hafnium chromium gold carbide (Hf2CrAuC) [P4/mmm], 4 GPa; HSE06 hybrid DFT (remark: without LO-TO splitting); highest Γ-point phonon frequency 803 cm^-1